Calculated properties

When GaPd₂Mg (I4/mmm) is calculated with r²SCAN, the net magnetic moment μ is 0.00 μ_B/atom.

We ran r²SCAN on Hf₂Sc₂₀Ba₄Cs₂Ge₆N₁₇ (Immm) (remark: the magnetic order is undecided) and found that its net magnetic moment μ is 0.02 μ_B/atom.

We ran r²SCAN+rVV10 on HfB₂H₈F₂ (Fmm2) and found that its net magnetic moment μ is 0.00 μ_B/atom.

We ran HSE06 on CuNb2O6 (C2/c) and found that its net magnetic moment μ is 0.00 μ_B/atom.

When Tl2LaSb4O12Cl (R-3) is calculated with r²SCAN+rVV10, the net magnetic moment μ is 0.00 μ_B/atom.

We ran r²SCAN on Zn₄Mg₅O₉ (C2/m) and found that its net magnetic moment μ is 0.00 μ_B/atom.

When In₂Ni₃Sb (P-6m2) is calculated with r²SCAN, the net magnetic moment μ is 0.00 μ_B/atom.

When Al₃AgLa (I4mm) is calculated with r²SCAN, the net magnetic moment μ is 0.00 μ_B/atom.

When Ti₃O₃N₂ (Cmcm) is calculated with r²SCAN, the net magnetic moment μ is 0.00 μ_B/atom.

We ran r²SCAN on Ir₁₂Ta₃Ge₂ (Amm2) and found that its net magnetic moment μ is 0.00 μ_B/atom.

When Ru₂Bi₂O₇ pyrochlore is calculated with r²SCAN, the net magnetic moment μ is 0.00 μ_B/atom.

When Tc₃Ti₂Ba (P4/nmm) is calculated with r²SCAN, the net magnetic moment μ is 0.00 μ_B/atom.

When AlAuLi₂ (F-43m) is calculated with r²SCAN, the net magnetic moment μ is 0.00 μ_B/atom.

When Cu₇BiK₄₀O₁₆Se₈ (Imm2) is calculated with HSEsol, the net magnetic moment μ is 0.00 μ_B/atom.

When SnPd (Pnma) is calculated with r²SCAN, the net magnetic moment μ is 0.00 μ_B/atom.

We ran r²SCAN+rVV10 on Sn₅Ru₈Nb₃Sr₂ (I4/mmm) and found that its net magnetic moment μ is 0.00 μ_B/atom.

We ran r²SCAN on Pd₃La₇ (P6₃mc) and found that its net magnetic moment μ is 0.00 μ_B/atom.

We ran r²SCANh on Ca11ZrC24 (C2/m) and found that its net magnetic moment μ is 0.00 μ_B/atom.

We ran r²SCAN on TiSc₃As₄ (Cmmm) and found that its net magnetic moment μ is 0.00 μ_B/atom.

When Ga₄Co₃La (P4/mmm) is calculated with r²SCAN, the net magnetic moment μ is 0.00 μ_B/atom.

We ran r²SCAN on TlErZnS3 (Cmcm) (remark: 4f moments left out) and found that its net magnetic moment μ is 0.00 μ_B/atom.

We ran r²SCAN+rVV10 on GaLiSe₂ (P2/m) and found that its net magnetic moment μ is 0.00 μ_B/atom.

When Bi₅AgSe₈ (F-43m) is calculated with r²SCAN+rVV10, the net magnetic moment μ is 0.00 μ_B/atom.

We ran r²SCAN on TaAlN₂ (P3m1) (remark: the magnetic order is undecided) and found that its net magnetic moment μ is 0.04 μ_B/atom.